Cs₂SnTe₅ [I4/mcm], temperature: 300
functional: hybrid DFT (HSE06)
lattice thermal conductivity in its best direction at 300 K by the Boltzmann equation in HSE06: 0.61 W/(m K)
mean lattice thermal conductivity with one isotope of each element at 300 K by the Boltzmann equation in HSE06: 0.35 W/(m K)
share of the heat-carrying phonons' scattering that is by four-phonon collisions at 300 K by the Boltzmann equation in HSE06: 19.4 %
free path beyond which half of the heat is carried at 300 K by the Boltzmann equation in HSE06: 4.4 nm
lattice thermal conductivity along a at 300 K by the Boltzmann equation in HSE06: 0.22 W/(m K)
lattice thermal conductivity along b at 300 K by the Boltzmann equation in HSE06: 0.22 W/(m K)

Ga₂SnTe [I-42d]
functional: hybrid DFT (HSE06)
lattice thermal conductivity in its best direction at 300 K by the Boltzmann equation in HSE06: 8.69 W/(m K)
rise in the lattice thermal conductivity in HSE06 at 300 K with one isotope of each element: 1.67 %

SrAl₂O₄ [P2₁]
functional: hybrid DFT (HSE06)
lattice thermal conductivity in its best direction at 300 K by the Boltzmann equation in HSE06: 2.76 W/(m K)

Ga₄GeSb₂Te [I-42m], temperature: 300
functional: hybrid DFT (HSE06)
lattice thermal conductivity in its best direction at 300 K by the Boltzmann equation in HSE06: 13.50 W/(m K)
mean lattice thermal conductivity with one isotope of each element at 300 K by the Boltzmann equation in HSE06: 13.30 W/(m K)
share of the heat-carrying phonons' scattering that is by four-phonon collisions at 300 K by the Boltzmann equation in HSE06: 10.4 %
free path beyond which half of the heat is carried at 300 K by the Boltzmann equation in HSE06: 129.7 nm
lattice thermal conductivity along a at 300 K by the Boltzmann equation in HSE06: 13.50 W/(m K)
lattice thermal conductivity along b at 300 K by the Boltzmann equation in HSE06: 13.50 W/(m K)

Zn₂Al₂O₅ [R3m], temperature: 300
functional: hybrid DFT (HSE06)
lattice thermal conductivity in its best direction at 300 K by the Boltzmann equation in HSE06: 17.51 W/(m K)
mean lattice thermal conductivity with one isotope of each element at 300 K by the Boltzmann equation in HSE06: 15.99 W/(m K)
share of the heat-carrying phonons' scattering that is by four-phonon collisions at 300 K by the Boltzmann equation in HSE06: 6.2 %
free path beyond which half of the heat is carried at 300 K by the Boltzmann equation in HSE06: 28.9 nm
lattice thermal conductivity along a at 300 K by the Boltzmann equation in HSE06: 17.51 W/(m K)
lattice thermal conductivity along b at 300 K by the Boltzmann equation in HSE06: 17.51 W/(m K)

ZnInAsSe [R3m]
functional: hybrid DFT (HSE06)
lattice thermal conductivity in its best direction at 300 K by the Boltzmann equation in HSE06: 9.76 W/(m K)

lithiowodginite (LiTa₃O₈)
functional: hybrid DFT (HSE06)
lattice thermal conductivity in its best direction at 300 K by the Boltzmann equation in HSE06: 3.41 W/(m K)

CuAu-I ordered In₀.₅Ga₀.₅As, temperature: 300
functional: hybrid DFT (HSE06)
lattice thermal conductivity in its best direction at 300 K by the Boltzmann equation in HSE06: 23.39 W/(m K)
mean lattice thermal conductivity with one isotope of each element at 300 K by the Boltzmann equation in HSE06: 22.36 W/(m K)
share of the heat-carrying phonons' scattering that is by four-phonon collisions at 300 K by the Boltzmann equation in HSE06: 10.8 %
free path beyond which half of the heat is carried at 300 K by the Boltzmann equation in HSE06: 239.7 nm
lattice thermal conductivity along a at 300 K by the Boltzmann equation in HSE06: 23.39 W/(m K)
lattice thermal conductivity along b at 300 K by the Boltzmann equation in HSE06: 23.39 W/(m K)
experiment: In0.5Ga0.5As (alloy, F-43m): thermal conductivity = 0.05 W/(cm K) (polycrystal, lattice part, minimum of the alloy series)

Ho₅CuS₄ [I4/m], temperature: 300
functional: hybrid DFT (HSE06)
remark: without scattering by electrons; metallic, and in good metals electrons carry most of the heat; the lattice part leaves out scattering by electrons, so may be too high
lattice thermal conductivity in its best direction at 300 K by the Boltzmann equation in HSE06: 27.75 W/(m K)
mean lattice thermal conductivity with one isotope of each element at 300 K by the Boltzmann equation in HSE06: 25.49 W/(m K)
lattice thermal conductivity along a at 300 K by the Boltzmann equation in HSE06: 24.21 W/(m K)
lattice thermal conductivity along b at 300 K by the Boltzmann equation in HSE06: 24.21 W/(m K)
lattice thermal conductivity along c at 300 K by the Boltzmann equation in HSE06: 27.75 W/(m K)

Cu2ZnSnTe3Se [Cm], temperature: 300
functional: hybrid DFT (HSE06)
lattice thermal conductivity in its best direction at 300 K by the Boltzmann equation in HSE06: 6.78 W/(m K)
mean lattice thermal conductivity with one isotope of each element at 300 K by the Boltzmann equation in HSE06: 6.49 W/(m K)
share of the heat-carrying phonons' scattering that is by four-phonon collisions at 300 K by the Boltzmann equation in HSE06: 13.6 %
free path beyond which half of the heat is carried at 300 K by the Boltzmann equation in HSE06: 121.9 nm
lattice thermal conductivity along a at 300 K by the Boltzmann equation in HSE06: 6.73 W/(m K)
lattice thermal conductivity along b at 300 K by the Boltzmann equation in HSE06: 6.78 W/(m K)

NiAu₂GeO₄ [P2/m], temperature: 300
functional: hybrid DFT (HSE06)
remark: without scattering by spins
lattice thermal conductivity in its best direction at 300 K by the Boltzmann equation in HSE06: 27.96 W/(m K)
mean lattice thermal conductivity with one isotope of each element at 300 K by the Boltzmann equation in HSE06: 20.75 W/(m K)
lattice thermal conductivity along a at 300 K by the Boltzmann equation in HSE06: 14.86 W/(m K)
lattice thermal conductivity along b at 300 K by the Boltzmann equation in HSE06: 18.76 W/(m K)
lattice thermal conductivity along c at 300 K by the Boltzmann equation in HSE06: 26.64 W/(m K)

BaNi2(AsO4)2 [R-3], temperature: 300
functional: hybrid DFT (HSE06)
remark: without scattering by spins
lattice thermal conductivity in its best direction at 300 K by the Boltzmann equation in HSE06: 2.77 W/(m K)
mean lattice thermal conductivity with one isotope of each element at 300 K by the Boltzmann equation in HSE06: 2.26 W/(m K)
lattice thermal conductivity along a at 300 K by the Boltzmann equation in HSE06: 2.77 W/(m K)
lattice thermal conductivity along b at 300 K by the Boltzmann equation in HSE06: 2.77 W/(m K)
lattice thermal conductivity along c at 300 K by the Boltzmann equation in HSE06: 1.21 W/(m K)